Calculated properties

r2SCAN meta-GGA run on rhombohedral Sn2Pd4Mg in R-3m finished: electronic density of states near the Fermi level (within about 0.4 eV) = 0.445 states/eV per atom
r2SCAN meta-GGA run on hexagonal Pb3Zr5P in P63/mcm, neutral vacancy on the P sublattice (V_{P}), 36 atoms/cell finished: electronic density of states near the Fermi level (within about 0.4 eV) = 0.559 states/eV per atom
HSE06 hybrid DFT run on quadruple perovskite V4Pd3CaO12, Ga replacing vanadium (Ga_{V}), site fraction 1/8 finished: electronic density of states near the Fermi level (within about 0.4 eV) = 0.049 states/eV per atom, degree of spin polarisation around E_F = 46.55 %, net spin magnetisation per cell = 6 Bohr magnetons, maximum spin magnetic moment on a single atom = 0.869 Bohr magnetons
DFT (PBEsol) run on monoclinic TiNb3Hf3C7 in Cm, neutral Nb-on-Hf antisite (Nb_{Hf}) (site 3 of 3), 42 atoms/cell finished: electronic density of states near the Fermi level (within about 0.4 eV) = 0.276 states/eV per atom
DFT (PBEsol) run on trigonal Al9CuMoW in P312 finished: electronic density of states near the Fermi level (within about 0.4 eV) = 0.481 states/eV per atom
DFT (PBEsol) run on trigonal Ta3Ti3C4Si2 in P-3m1 finished: electronic density of states near the Fermi level (within about 0.4 eV) = 0.337 states/eV per atom
WC run on rhombohedral SnSTe in R3m finished: electronic density of states near the Fermi level (within about 0.4 eV) = 0.322 states/eV per atom
OFR2 run on Ba2Pt3Ga in Pmm2, neutral Ba interstitial, 24-atom cell finished: electronic density of states near the Fermi level (within about 0.4 eV) = 0.453 states/eV per atom
MGGAC run on monoclinic Ga5Fe2Ba in C2/m finished: electronic density of states near the Fermi level (within about 0.4 eV) = 0.498 states/eV per atom, degree of spin polarisation around E_F = -40.51 %, maximum spin magnetic moment on a single atom = 2.283 Bohr magnetons
r2SCAN meta-GGA run on monoclinic Zr5Te3S in Cm finished: electronic density of states near the Fermi level (within about 0.4 eV) = 0.616 states/eV per atom, ΔE_mix vs. I4/m Zr5Te4 and I4/m Zr5S4 = 13.43 meV per atom
OFR2 run on tetragonal Ga3LaMg4 in P4/mmm finished: electronic density of states near the Fermi level (within about 0.4 eV) = 0.346 states/eV per atom
HSE03 run on ScRu2Ge2 in I4/mmm finished: electronic density of states near the Fermi level (within about 0.4 eV) = 0.409 states/eV per atom
HISS run on triclinic Sc3MgN in P1, neutral vacancy on the Sc sublattice (V_{Sc}) (site 1 of 6), 30 atoms/cell finished: electronic density of states near the Fermi level (within about 0.4 eV) = 0.586 states/eV per atom
DFT-LDA run on trigonal TaSi2 in P3112, Ga replacing Ta (Ga_{Ta}), site fraction 1/9 (remark: doubtful: the average over energy may be far from the value at the Fermi level itself, and can even change the other way) finished: electronic density of states near the Fermi level (within about 0.4 eV) = 0.297 states/eV per atom
HSE06 hybrid DFT run on tetragonal In2Pd9Y in P4/mmm, Ag replacing Pd (Ag_{Pd}) (site 4 of 4), site fraction 1/18 finished: electronic density of states near the Fermi level (within about 0.4 eV) = 0.340 states/eV per atom
HSE06 hybrid DFT run on cubic Ir4Cu3CaO12 in Im-3, Ag replacing Cu (Ag_{Cu}), site fraction 1/6 finished: electronic density of states near the Fermi level (within about 0.4 eV) = 0.308 states/eV per atom
HSE06 hybrid DFT run on monoclinic SnRuLa4 in C2/c (remark: doubtful: the cell's symmetry or starting geometry may have kept it from a lower structure) finished: electronic density of states near the Fermi level (within about 0.4 eV) = 0.763 states/eV per atom
DFT-LDA run on HfNbZn2 in P4/mmm, Ta substituting for Hf, 1 in 8 finished: electronic density of states near the Fermi level (within about 0.4 eV) = 0.647 states/eV per atom
HSE06 hybrid DFT run on orthorhombic CoMo5Ta6 in Immm finished: electronic density of states near the Fermi level (within about 0.4 eV) = 0.473 states/eV per atom
optB88-vdW run on tetragonal Hf2Ge in I4/mcm, La replacing Hf (La_{Hf}), site fraction 1/16 finished: electronic density of states near the Fermi level (within about 0.4 eV) = 0.489 states/eV per atom
r2SCAN meta-GGA run on Ag3Al5 in P4mm, Pb substituting for Al (site 5 of 5), 1 in 20 finished: electronic density of states near the Fermi level (within about 0.4 eV) = 0.313 states/eV per atom
DFT (PBEsol) run on tetragonal Cu4Ni3 in I4/mmm, neutral vacancy on the Ni sublattice (V_{Ni}) (next to 4 Cu and 8 Ni), 35 atoms/cell finished: electronic density of states near the Fermi level (within about 0.4 eV) = 0.980 states/eV per atom, maximum spin magnetic moment on a single atom = 0.429 Bohr magnetons
MS-PBEl run on Ta6Nb2CN3 in P2/m, W substituting for Nb, 1 in 4 finished: electronic density of states near the Fermi level (within about 0.4 eV) = 0.396 states/eV per atom
DFT (PBEsol) run on orthorhombic Ti2ZrHfSi8 in Pmm2, Nb replacing Zr (Nb_{Zr}), site fraction 1/4 finished: electronic density of states near the Fermi level (within about 0.4 eV) = 0.293 states/eV per atom
BEEF-vdW run on hexagonal V2Cl3Br3 in P-62m finished: electronic density of states near the Fermi level (within about 0.4 eV) = 0.568 states/eV per atom, degree of spin polarisation around E_F = 95.46 %, maximum spin magnetic moment on a single atom = 1.903 Bohr magnetons
r²SCAN+rVV10 run on trigonal Nb4Se7S in P3m1 finished: electronic density of states near the Fermi level (within about 0.4 eV) = 0.536 states/eV per atom, ΔE_mix vs. P-3m1 NbSe2 and P-3m1 NbS2 = 0.487 meV per atom
DFT (PBEsol) run on orthorhombic Ag3CaSr in Cmcm finished: electronic density of states near the Fermi level (within about 0.4 eV) = 0.461 states/eV per atom
N12 run on hexagonal RhRu5 in P-6m2, neutral vacancy on the Ru sublattice (V_{Ru}) (site 1 of 3), 54 atoms/cell finished: electronic density of states near the Fermi level (within about 0.4 eV) = 0.979 states/eV per atom
HSE06 hybrid DFT run on orthorhombic Au5Cr3 in Cmmm, Cu replacing Cr (Cu_{Cr}) (8-fold site), 8.33% Cu doping (remark: not the ground state) finished: electronic density of states near the Fermi level (within about 0.4 eV) = 0.285 states/eV per atom, degree of spin polarisation around E_F = 12.60 %, net spin magnetisation per cell = 49.91 Bohr magnetons, maximum spin magnetic moment on a single atom = 4.175 Bohr magnetons
DFT (PBEsol) run on trigonal Nb5Ta3C6Si2 in P3m1, W replacing Ta (W_{Ta}) (site 3 of 3), 11.1% W doping (remark: doubtful) finished: electronic density of states near the Fermi level (within about 0.4 eV) = 0.407 states/eV per atom
DFT (PBEsol) run on orthorhombic AlZn7Sr2 in C222, Na replacing Sr (Na_{Sr}), site fraction 1/6 finished: electronic density of states near the Fermi level (within about 0.4 eV) = 0.457 states/eV per atom
HSE06 hybrid DFT run on rhombohedral AgPd4Sc3 in R-3m, Co replacing Pd (Co_{Pd}) (next to 3 Ag, 6 Pd and 5 Sc), site fraction 1/16 finished: electronic density of states near the Fermi level (within about 0.4 eV) = 0.484 states/eV per atom